Computed values

1. AuNiPd2 in No. 123, (110) surface, 5.9 Å film: EAM (force field) specific surface energy 1.4 J/m^2
2. Li2O3Zr in No. 65, (010) surface, 14.2 Å film: r2SCAN meta-GGA (remark: doubtful: the cell isn't fully relaxed) specific surface energy 0.7 J/m^2
3. Ca2Pd3Sb in No. 194, (10-10) surface, 14.5 Å film: HSE12s (remark: doubtful: it includes the strain energy of another functional's geometry) specific surface energy 0.9 J/m^2
4. N2TiW in No. 156, (11-20) surface, 4.6 Å film: r2SCAN meta-GGA specific surface energy 1.4 J/m^2
5. Hf2TiMoN2 in Amm2, (010) surface, 7.5 Å film: PET-OMAD-S (machine-learned potential) specific surface energy 2.4 J/m^2
6. CaInMg in No. 189, (10-10) surface, 13.8 Å film: HSE06 hybrid DFT (remark: doubtful: it includes the strain energy of another functional's geometry) specific surface energy 0.9 J/m^2
7. chalcopyrite-ordered As2GaIn, (110) surface, 12.5 Å film: HSEsol (remark: doubtful: it includes the strain energy of another functional's geometry) specific surface energy 0.7 J/m^2
8. Cd4HgS3Te2 in No. 8, (010) surface, 4.3 Å film: SCAN+rVV10 (remark: doubtful: it includes the strain energy of another functional's geometry) specific surface energy 0.3 J/m^2
9. N5Nb3Ti2 in No. 139, (110) surface, 8.6 Å film: HSE06 hybrid DFT (remark: doubtful: it includes the strain energy of another functional's geometry) specific surface energy 1.3 J/m^2
10. Ta2Ru3IrAl2 in P4mm, (110) surface, 4.3 Å film: DFT (PBEsol) specific surface energy 2.4 J/m^2
11. Y3PtIn5 in P-62m, (10-10) surface, 19.2 Å film: HSE06 hybrid DFT (remark: doubtful: it includes the strain energy of another functional's geometry) specific surface energy 1.1 J/m^2
12. RhZnSb in F-43m, (110) surface, 17.1 Å film: HSE06 hybrid DFT (remark: doubtful: it includes the strain energy of another functional's geometry) specific surface energy 1.0 J/m^2
13. TaNb3C2N2 in P-6m2, (11-20) surface, 7.5 Å film: mBEEF (remark: doubtful: it includes the strain energy of another functional's geometry) specific surface energy 2.9 J/m^2
14. B2FeNi in No. 11, (010) surface, 9.0 Å film: DFT (PBEsol) specific surface energy 3.3 J/m^2
15. CN2NbTa2 in No. 156, (11-20) surface, 5.9 Å film: DFT (PBEsol) specific surface energy 3.2 J/m^2
16. Pd4Pt in No. 87, (110) surface, 4.3 Å film: HSE12s (remark: doubtful: it includes the strain energy of another functional's geometry) specific surface energy 1.5 J/m^2
17. AlC2SbZr4 in No. 187, (11-20) surface, 5.0 Å film: r2SCAN meta-GGA specific surface energy 1.9 J/m^2
18. L12 FePd3 in Pm-3m, (311) surface, 3.5 Å film: MEAM (force field) specific surface energy 1.9 J/m^2
19. Ta5Co in C2/m, (100) surface, 9.6 Å film: DFT (PBEsol) specific surface energy 3.2 J/m^2
20. In2IrMg4Pd in No. 187, (11-20) surface, 11.5 Å film: DFT (PBEsol) specific surface energy 1.1 J/m^2
21. Fe4Hf5Ta in No. 123, (101) surface, 9.2 Å film: SOGGA (remark: doubtful: it includes the strain energy of another functional's geometry) specific surface energy 3.0 J/m^2
22. Pd7Pt2 in No. 162, (11-20) surface, 4.8 Å film: DFT (PBEsol) specific surface energy 2.0 J/m^2
23. InRh2Y2 in No. 71, (010) surface, 11.6 Å film: DFT (PBEsol) specific surface energy 1.6 J/m^2
24. Au2CaIn2 in No. 139, (100) surface, 6.5 Å film: rMS-RPBEl (remark: doubtful: it includes the strain energy of another functional's geometry) specific surface energy 0.7 J/m^2
25. ZrMnGe in Pnma, (010) surface, 5.6 Å film: vdW-DF-C09 (remark: doubtful: it includes the strain energy of another functional's geometry) specific surface energy 2.5 J/m^2
26. PtTe in P63/mmc, (10-10) surface, 3.7 Å film: PET-OMat-S (machine-learned potential) specific surface energy 0.3 J/m^2
27. I3RbZn in No. 12, (001) surface, 17.5 Å film: HSEsol (remark: doubtful: it includes the strain energy of another functional's geometry) specific surface energy 0.0 J/m^2
28. μ-phase Fe6Ta7, (10-11) surface, 4.2 Å film: r2SCAN meta-GGA (remark: doubtful) specific surface energy 3.0 J/m^2
29. Au2RhY in No. 119, (100) surface, 12.5 Å film: DFT (PBEsol) specific surface energy 1.5 J/m^2
30. Cd3S2Te in No. 186, (10-10) surface, 3.7 Å film: PET-OMAD-S (machine-learned potential) specific surface energy 0.2 J/m^2
31. rutile O2V, (110) surface, 6.4 Å film: r2SCAN meta-GGA specific surface energy 0.3 J/m^2
32. In4GeS3 in Pmmn, (100) surface, 8.3 Å film: r2SCAN+rVV10 specific surface energy 0.5 J/m^2